Calculated properties

In on Ga's site next to a vacancy of Ga in wurtzite GaN (P63mc) (net spin 3 μB at charge 0 and 2 μB at charge -1) was studied in HSE06 (remark: the spin is unsure), where its (-/0) CTL above the VBM equals 1.36 eV and its (-/0) CTL below the CBM equals 1.85 eV.

Zn on Ga's site next to a vacancy of Ga in zinc-blende GaAs (F-43m) (net spin 2 μB at charge 0 and 1 μB at charge -1) was studied in HISS (remark: the same atoms are lower as another defect; it has rearranged away from the named sites; this method missed its lab check), where its (-/0) CTL above the VBM equals 0.74 eV and its (-/0) CTL below the CBM equals 0.98 eV.

Within HISS, a Ge-on-Si substitution complexed with an Al-on-Si substitution in α-quartz silica (net spin 1 μB at charge 0 and 0 μB at charge -1) (remark: this method missed its lab check) is found to have a (-/0) CTL above the VBM of 1.96 eV and a (-/0) CTL below the CBM of 7.01 eV.

A H interstitial defect in wurtzite beryllium oxide (P6_3mc) (net spin 0 μB at charge +1 and 1 μB at charge 0, in a metastable form at charge +1) was studied in r2SCAN (remark: one charge is never the lowest (negative U); this method missed its lab check), where its (0/+) CTL above the VBM equals 4.83 eV and its (0/+) CTL below the CBM equals 3.72 eV.

Within r2SCAN, an Ag-on-Ga substitution in CuAu-I ordered GaInAs2 (net spin 1 μB at charge -1 and 0 μB at charge -2) (remark: one charge would lose its carrier to a band; this method missed its lab check) is found to have a (2-/-) CTL above the VBM of 0.40 eV and a (2-/-) CTL below the CBM of -0.10 eV.

Ag on Si's site in HfSiO4 (I41/amd) was studied in r²SCAN with HSE06 band edges (remark: less sure for a partly filled d or f shell; the host's gap may be too narrow), where its (3-/2-) CTL above the VBM equals 4.36 eV and its (3-/2-) CTL below the CBM equals 2.89 eV.

A P interstitial defect in Ge4Se3S (P-1) (an ordered alloy) was studied in HSE06 (remark: a lower state may be missing; a charge may not be stable; this method missed its lab check), where its (+/3+) CTL above the VBM equals 0.16 eV and its (+/3+) CTL below the CBM equals 1.30 eV.

Within HSE06, an Ir-on-Ga substitution in cubic gallium phosphide (net spin 3 μB at charge -1 and 2 μB at charge -2) (remark: the spin is unsure) is found to have a (2-/-) CTL above the VBM of 1.85 eV and a (2-/-) CTL below the CBM of 0.41 eV.

Co on In's site in ZnInGaO4 (R3m) was studied in G₀W₀@r²SCAN + r²SCAN relaxation energies (remark: less sure for a partly filled d or f shell; the host's gap may be too narrow; not converged with the cell's size; not checked against measurements), where its (0/+) CTL above the VBM equals 1.38 eV.

Within HSE06, a Pd interstitial defect in cubic scandia (remark: a lower state may be missing; less sure for a partly filled d or f shell; a charge may not be stable; the host's gap may be too narrow; this method missed its lab check) is found to have a (3+/4+) CTL above the VBM of 1.07 eV, a (3+/4+) CTL below the CBM of 4.64 eV, a (2+/3+) CTL above the VBM of 1.30 eV and a (2+/3+) CTL below the CBM of 4.42 eV.

Within HSE06, Pt on Mg's site in MgAl2O4 spinel (Fd-3m) (remark: spin-orbit coupling matters here, and is left out; less sure for a partly filled d or f shell; the host's gap may be too narrow) is found to have a (-/0) CTL above the VBM of 4.41 eV, a (-/0) CTL below the CBM of 2.77 eV, a (2-/-) CTL above the VBM of 4.93 eV and a (2-/-) CTL below the CBM of 2.25 eV.

Within r²SCAN with HSE06 band edges, a Rh-on-C substitution in silicon carbodiimide nitride (Aea2) (remark: less sure for a partly filled d or f shell; an unsure finite-size correction; the carriers may be the host's own; a charge may not be stable; the host's gap may be too narrow) is found to have a (3-/2-) CTL above the VBM of 4.98 eV and a (3-/2-) CTL below the CBM of 0.79 eV.

Within r²SCAN with HSE06 band edges, a Pt-on-Y substitution in trigonal yttrium oxyfluoride (remark: spin-orbit coupling matters here, and is left out; less sure for a partly filled d or f shell; the host's gap may be too narrow) is found to have a (3-/-) CTL above the VBM of 4.56 eV and a (3-/-) CTL below the CBM of 2.08 eV.

Within HSE06, an In-on-Sn substitution in ordered inverse spinel zinc orthostannate (P4_122) (remark: the host's gap may be too narrow; not checked against measurements) is found to have a (-/+) CTL above the VBM of 0.72 eV and a (-/+) CTL below the CBM of 2.59 eV.

Within DD-RSH-CAM + a hydrogenic model with r²SCAN's band mass, a K interstitial defect in hexagonal cadmium selenide (remark: a lower state may be missing; spin-orbit coupling matters here, and is left out; this method missed its lab check) is found to have a (0/+) CTL above the VBM of 2.09 eV and a (0/+) CTL below the CBM of 0.02 eV.

Within DD-RSH-CAM, a P-on-Zn substitution in ZnMgSe2 (P-4m2) (an ordered alloy) (remark: a charge may not be stable) is found to have a (2+/3+) CTL above the VBM of 0.88 eV, a (2+/3+) CTL below the CBM of 2.87 eV, a (+/2+) CTL above the VBM of 1.05 eV and a (+/2+) CTL below the CBM of 2.71 eV.

Within DD-r²SCAN, S on Si's site next to interstitial O in diamond cubic Si (Fd-3m) (in its lowest form at each charge) is found to have a (0/+) CTL above the VBM of 0.82 eV, a shift per unit pressure of the (+1/0) defect level measured from the valence band edge, ET − EV of -55 meV/GPa and a pressure coefficient of EC − ε(+1/0) of 38 meV/GPa.

A Hg-on-Ti substitution in tetragonal STO (net spin 0 μB at charge +2 and 1 μB at charge +1) was studied in r2SCAN (remark: one charge is never the lowest (negative U); depends on the cell's size; may include a distortion of the host itself; this method missed its lab check), where its (+/2+) CTL above the VBM equals 0.63 eV and its (+/2+) CTL below the CBM equals 1.67 eV.

Within HSE06, a N-on-O substitution in monoclinic zirconium dioxide (on the O site with 3 Zr neighbours at a mean 2.09 Å, net spin 1 μB at charge +2 and 0 μB at charge +1, in a metastable form at charge +2) (remark: one charge is never the lowest (negative U)) is found to have a (+/2+) CTL above the VBM of 1.68 eV and a (+/2+) CTL below the CBM of 3.61 eV.

A Br-on-F substitution in tetragonal magnesium fluoride was studied in G₀W₀@r²SCAN + r²SCAN relaxation energies (remark: an unsure finite-size correction; the carriers may be the host's own; a charge may not be stable; the host's gap may be too narrow; not converged with the cell's size; not checked against measurements), where its (3+/4+) CTL above the VBM equals 2.05 eV and its (2+/3+) CTL above the VBM equals 1.83 eV.

A Na-on-Al substitution in Al7ScN8 (Cm) (an ordered alloy, on the 2a site with 4 N neighbours at a mean 1.91 Å) was studied in DD-RSH-CAM (remark: a charge may not be stable), where its (0/+) CTL above the VBM equals 1.45 eV and its (0/+) CTL below the CBM equals 4.55 eV.

A C-on-Si substitution in zircon (ZrSiO4) was studied in DD-RSH-CAM, where its (0/+) CTL above the VBM equals 2.84 eV and its (0/+) CTL below the CBM equals 5.16 eV.

A Cu-on-Ga substitution in luzonite AlGa3As4 (an ordered alloy) was studied in r²SCAN with HSE06 band edges + a polaron self-interaction correction (remark: less sure for a partly filled d or f shell; may be too deep; this method missed its lab check), where its (2-/-) CTL above the VBM equals 0.88 eV and its (2-/-) CTL below the CBM equals 0.79 eV.

Co on Mg's site in MgO (Fm-3m) (net spin 2 μB at charge +1 and 3 μB at charge 0, in a metastable form at charge +1) was studied in r2SCAN (remark: a lower electronic state was found; this method missed its lab check), where its (0/+) CTL above the VBM equals 1.11 eV and its (0/+) CTL below the CBM equals 4.59 eV.

Within r2SCAN, a S-on-O substitution complexed with a F-on-O substitution in monoclinic hafnia (in its lowest form at each charge) (remark: its two charges lie on unlike sites or axes; not checked against measurements) is found to have a (-/+) CTL above the VBM of 4.54 eV, a shift per unit pressure of the (+1/-1) defect level measured from the valence band edge, ET − EV of 39 meV/GPa and a pressure coefficient of EC − ε(+1/-1) of -34 meV/GPa.

Within HISS, a H interstitial defect complexed with a Li-on-Ga substitution in β-gallium(III) oxide (C2/m) (on the Ga site with 4 O neighbours at a mean 1.84 Å, net spin 1 μB at charge 0 and 0 μB at charge -1) (remark: this method missed its lab check) is found to have a (-/0) CTL above the VBM of 1.95 eV and a (-/0) CTL below the CBM of 3.44 eV.

Within HSE06 on r²SCAN geometries, interstitial Ru in a-SiCN:H with 21 at.% H (mean over cells' lowest sites) (remark: not checked against measurements; the glass is a bond-switching model; charge or spin leaves the guest in some cells; an electronic state is unsure; the guest binds to a flaw of the glass in some cells) is found to have a (0/+) CTL above the VBM of 0.85 eV.

A P-on-Si substitution complexed with a P-on-C substitution in 4H-silicon carbide (on the hexagonal site of C and the quasi-cubic site of Si, net spin 0 μB at charge +2 and 1 μB at charge +1) was studied in HSE06 (remark: one charge is never the lowest (negative U); the pair isn't bound at some charges), where its (+/2+) CTL above the VBM equals 2.49 eV and its (+/2+) CTL below the CBM equals 0.66 eV.

Rh on In's site in bixbyite In2O3 (Ia-3) (on the In site with 6 O neighbours at a mean 2.18 Å, net spin 1 μB at charge +1 and 0 μB at charge 0) was studied in HISS (remark: this method missed its lab check), where its (0/+) CTL above the VBM equals 1.67 eV and its (0/+) CTL below the CBM equals 1.88 eV.

Bi on Ti's site in tetragonal PbTiO3 (P4mm) was studied in G₀W₀@r²SCAN + r²SCAN relaxation energies (remark: spin-orbit coupling matters here, and is left out; the host's gap is unsure; not converged with the cell's size; not checked against measurements), where its (-/+) CTL above the VBM equals 1.08 eV.

Within HISS, a Sc-on-Sn substitution in tetragonal rutile tin dioxide (net spin 1 μB at charge 0 and 0 μB at charge -1) (remark: this method missed its lab check) is found to have a (-/0) CTL above the VBM of 1.23 eV and a (-/0) CTL below the CBM of 2.82 eV.

A Mo interstitial defect in Al2SbAs (P-4m2) (an ordered alloy) was studied in HSE06 (remark: a lower state may be missing; spin-orbit coupling matters here, and is left out; less sure for a partly filled d or f shell; this method missed its lab check), where its (0/+) CTL above the VBM equals 0.83 eV and its (0/+) CTL below the CBM equals 0.51 eV.